Computed values

Crystal & Symmetry & Theory & Result \\
\hline
V$_{3}$Mn$_{4}$Ga & Pmmm & r²SCAN & elastic constant (C44) 45.8 GPa; elastic constant (C55) 104 GPa; elastic constant (C66) 98.3 GPa \\
Al$_{4}$(P$_{2}$S$_{6}$)$_{3}$ & C2 & r²SCAN+rVV10 & elastic constant (C44) 7.3 GPa; elastic constant (C55) 8.3 GPa; elastic constant (C66) 47.3 GPa; elastic constant (C15) 1.7 GPa; elastic constant (C25) -1.8 GPa; elastic constant (C35) 0.2 GPa \\
MgSnF4 & P-1 & r²SCAN & elastic constant (C44) 31.0 GPa; elastic constant (C55) 41.2 GPa; elastic constant (C66) 39.6 GPa; elastic constant (C14) -6.7 GPa; elastic constant (C15) 8.1 GPa; elastic constant (C16) -4.8 GPa \\
low-temperature NaTiSi$_{2}$O$_{6}$ pyroxene & - & r²SCAN+U & elastic constant (C45) -0.9 GPa; elastic constant (C46) 4.1 GPa; elastic constant (C56) -0.4 GPa \\